{"compound": "As1 Ca2 H1", "space_group": "P4/nmm", "method": "r2SCAN shifted to the HSE06 gap", "zero-frequency electronic refractive index": 2.72, "high-frequency dielectric constant": 7.39, "real refractive index (589 nm)": 3.14, "birefringence in the long-wavelength limit": 0.000, "optical anisotropy Δn (589 nm)": 0.117, "absorption threshold for vertical transitions at α = 1 μm⁻¹ [eV]": 2.27}
{"compound": "As1 Mn1 Pd2", "space_group": "Fm-3m", "method": "r2SCAN", "Fermi-level density of states [per eV per atom]": 0.39}